hexagonal potassium fluorosilicate was studied in r2SCAN, of the electrons alone, at long wavelengths, where its refractive index equals 1.384 and its double refraction equals 0.007. In the lab, K2SiF6 (hieratite, Fm-3m) shows a refractive index of 1.34 (at 589 nm).

lithium hexafluorogallate [R3, No. 146] was studied in PBEsol, of the electrons alone, at long wavelengths, where its refractive index equals 1.472 and its double refraction equals 0.004.

Na5CuO2S [P4/mmm] was studied in r2SCAN, of the electrons alone, at long wavelengths, where its refractive index equals 1.788 and its double refraction equals 0.011.

RbScAs2O7 [P21/c, No. 14] was studied in r2SCAN, of the electrons alone, at long wavelengths, where its refractive index equals 1.688 and its double refraction equals 0.035.

BeBC3N3 [R3m, No. 160] was studied in r2SCAN, of the electrons alone, at long wavelengths, where its refractive index equals 1.733 and its double refraction equals 0.235.

CaCd2P2 [P-3m1, No. 164] was studied in r2SCAN, of the electrons alone, at long wavelengths, where its refractive index equals 3.149 and its double refraction equals 0.064.

SrCuScS3 [Cmcm] was studied in r2SCAN, of the electrons alone, at long wavelengths, where its refractive index equals 2.614 and its double refraction equals 0.295.

Within r2SCAN, of the electrons alone, at long wavelengths, Ra2ZnTeO6 [Fm-3m, No. 225] is found to have a refractive index of 2.119 and a double refraction of 0.000.